Calculated properties

| compound | space group | system | functional | remark | ionization potential [eV] | lab value |
|---|---|---|---|---|---|---|
| SnPb$_2$Se$_3$ | I4/mmm, #139 | (100)-oriented surface, 8.6-Å-thick slab | optB86b-vdW | - | 4.74 | - |
| alpha-quartz SiO$_2$ | P3$_2$21, #154 | (0001)-oriented surface, 7.3-Å-thick slab | PBEsol+D3 | - | 8.50 | SiO2 (amorphous): ionisation energy 9.4 eV |
| ReNbMo$_2$S$_8$ | - | 2D slab | HSEsol | - | 6.39 | - |
| ZnCdS$_2$ | - | slab model of the (11$\bar{2}$0) surface, roughly 8 angstroms thick, using the ordered phase's crystallographic axes | PBE+D3(BJ) | - | 6.07 | - |
| Zn$_2$Mg$_2$S$_3$Se | P3m1, #156 | (11$\bar{2}$0)-oriented surface, 3.9-Å-thick slab | r2SCANh | - | 6.88 | - |
| ZrHfS$_4$ | C2/m, #12 | 2D slab, 2 layers thick | DFT (LDA) | - | 6.52 | - |
| Sc$_5$N$_4$P | I4/m, #87 | (001)-oriented surface, 4.8-Å-thick slab | DFT-PBE | - | 4.24 | - |
| monoclinic NaOH | P2$_1$/m, #11 | (010)-oriented surface, 8.4-Å-thick slab | DFT-PBEsol | - | 4.22 | - |
| WMoSe4 | Pmma | sheet, 2 layers | HSE06@PBE | - | 5.26 | - |
| GeSiN$_2$O | P2$_1$, #4 | (100)-oriented surface, 19.2-Å-thick slab | DFT-PBEsol | - | 6.82 | - |
| GeBi$_2$S$_2$Te$_2$ | R3m, #160 | 2D slab, 1L nanosheet | DFT-HSE06 | doubtful: the step to a band edge, which was taken from another method's bands, may not hold here | 5.43 | - |
| CaBaF$_4$ | R$\bar{3}$m, #166 | (11$\bar{2}$0)-oriented surface, 4.1-Å-thick slab | PBE0@PBE | - | 9.04 | - |